DFT results

PBEsol ΔSCF on r2SCAN geometries gives an oxygen dopant on an arsenic site ($\mathrm{O_{As}}$) in zinc-blende GaAs (charge +1, atom: As with 4 Ga at 2.39 to 2.48 Å, 4.5 Å from the defect) (remark: such values missed their lab check; one k-point can split like atoms by about 0.3 eV) an As 3d core-level shift (CLS) referenced to the ideal bulk crystal of 0.34 eV.